DFT results

r²SCAN+D3(BJ) run on indium sesquitelluride (Imm2) finished: relative total energy (F-43m phase taken as zero) = -48.35 meV/atom